First-principles data

crystal	case	functional	remark	highest occupied molecular orbital (HOMO) energy with respect to the vacuum on the atom's side of the sheet [eV]	E_LUMO − E_vac (atom side) [eV]
one hafnium atom on an unsupported 1H-MoS2 monolayer with two neighbouring sulfur vacancies on the upper side	adatom arriving from the upper side, at its relaxed position, 79-atom periodic layer	r2SCAN+rVV10	-	-5.55	-4.59
one Zn atom on free-standing monolayer h-BN with a four-atom hole (one N and its three neighbours) whose 6 rim atoms each carry one H	where it lands, in a periodic sheet of 74 atoms	r2SCAN+rVV10	-	-6.02	-1.54
single Re atom on S-deficient freestanding monolayer 1T-SnS2, with a closest pair of S atoms removed from the top and bottom surfaces	adatom at its adsorption site, supercell with 46 sheet atoms	r2SCAN+rVV10	-	-6.05	-5.29
V (single atom) / free-standing pristine 1L GaS	adatom at its adsorption site, supercell with 64 sheet atoms	HSE06+rVV10 on r2SCAN+rVV10 geometries	-	-4.81	-3.79
single Ir atom on freestanding monolayer 1H-WSe2 with one W and three adjacent Se atoms removed from the upper face	adatom arriving from the upper side, at its relaxed position, 77-atom periodic layer	r2SCAN+rVV10	-	-5.14	-4.76
single Ir atom on free-standing ML 1H-MoSe2 with a pair of nearest-neighbour vacant Se columns	adatom at its adsorption site, supercell with 77 sheet atoms	r2SCAN+rVV10	-	-5.25	-4.84
single Pt adatom on a free-standing pristine 1T-HfSe2 monolayer	adatom at its adsorption site, supercell with 48 sheet atoms	r2SCAN+rVV10	-	-5.91	-4.88
single Hf atom on unsupported 1H-phase WS2 monolayer with one substitutional O at an upper-face S site	adatom arriving from the upper side, at its relaxed position, 81-atom periodic layer	r2SCAN+rVV10	-	-4.30	-3.80
single Ti atom on suspended single-layer 1T-PtS2 with one V_S in the top face	adatom arriving from the upper side, at its relaxed position, 47-atom periodic layer	r2SCAN+rVV10	-	-6.11	-4.50
Ag single atom on defective free-standing 1H-MoS2 monolayer with a seven-atom vacancy (1 Mo + its 6 S neighbours)	adatom at its adsorption site, supercell with 74 sheet atoms	r2SCAN+rVV10	-	-5.84	-5.51
single Li atom on suspended 1H-MoS2 monolayer with a 21.8° 5-7 tilt grain boundary having S-S bonds	adatom at its adsorption site, supercell with 120 sheet atoms	r2SCAN+rVV10	the cell has a second, opposite boundary; the spin state depends on the k-mesh	-5.21	-5.14
single Bi atom on free-standing ML 1H-WSe2 with a pair of nearest-neighbour vacant Se columns	adatom at its adsorption site, supercell with 77 sheet atoms	r2SCAN+rVV10	-	-5.09	-4.74
single Ru atom on unsupported 1H-phase MoSe2 monolayer with one Mo atom removed	adatom at its adsorption site, supercell with 80 sheet atoms	HSE06+rVV10 on r2SCAN+rVV10 geometries	-	-5.26	-4.09
one Al atom on free-standing monolayer 1H-MoS2 with a 21.8° tilt boundary of pentagons and heptagons, with S-S bonds	where it lands, in a periodic sheet of 120 atoms	r2SCAN+rVV10	the cell has a second, opposite boundary; the spin state depends on the k-mesh	-5.40	-5.34
single Na atom on suspended monolayer h-BN with a six-atom nanopore (one ring missing)	adatom at its adsorption site, supercell with 66 sheet atoms	HSE06+rVV10 on r2SCAN+rVV10 geometries	-	-4.72	-2.59
single Ag adatom on a free-standing pristine 1T-PtS2 monolayer	adatom at its adsorption site, supercell with 48 sheet atoms	HSE06+rVV10 on r2SCAN+rVV10 geometries	the spin state depends on the k-mesh	-4.97	-4.34
one nickel atom on an unsupported 1H-MoS2 monolayer with two neighbouring sulfur vacancies on the upper side	adatom arriving from the upper side, at its relaxed position, 79-atom periodic layer	r2SCAN+rVV10	-	-5.82	-4.80
single Pd atom on suspended pristine single-layer h-BN, 2% biaxial tension applied	adatom at its adsorption site, supercell with 72 sheet atoms	r2SCAN+rVV10	-	-4.76	-2.47
one Sc atom on free-standing monolayer h-BN with a divacancy	where it lands, in a periodic sheet of 70 atoms	HSE06+rVV10 on r2SCAN+rVV10 geometries	-	-3.34	-2.09
single Bi atom on suspended 1H-MoS2 monolayer with a 21.8° 5-7 tilt grain boundary having Mo-Mo bonds	adatom at its adsorption site, supercell with 120 sheet atoms	HSE06+rVV10 on r2SCAN+rVV10 geometries	the cell has a second, opposite boundary	-5.57	-4.85
one Ru atom on free-standing monolayer h-BN with a four-atom hole (one N and its three neighbours) whose 6 rim atoms are replaced by O	where it lands, in a periodic sheet of 68 atoms	r2SCAN+rVV10	-	-3.99	-2.70
Sn (single atom) / free-standing 1L h-BN with divacancy	adatom at its adsorption site, supercell with 70 sheet atoms	r2SCAN+rVV10	-	-5.56	-2.52
one Ga atom on free-standing monolayer 1H-MoS2 with two neighbouring S vacancies in the upper face	where it lands from above, in a periodic sheet of 79 atoms	r2SCAN+rVV10	-	-5.39	-4.91
Pb (single atom) / free-standing pristine 1L GaSe	adatom at its adsorption site, supercell with 64 sheet atoms	r2SCAN+rVV10	-	-4.20	-3.51